Computed values

We ran BLYP on Y2AuSi2 [P4/mbm, no. 127] and found that its DOS within ~0.2 eV of E_F is 0.559 states/eV per atom.

When a (001)-oriented SrIr4Ga2Ge4 surface [I-42m, no. 121] (4.5 Å slab) is calculated with r²SCAN+SOC, the DOS within ~0.2 eV of E_F is 0.723 states/eV per atom.

We ran rVV10 on Ta4W [I4/m, no. 87] and found that its DOS within ~0.2 eV of E_F is 1.054 states/eV per atom.

When SrZnSi [P63/mmc] is calculated with HSE06, the DOS within ~0.2 eV of E_F is 0.118 states/eV per atom.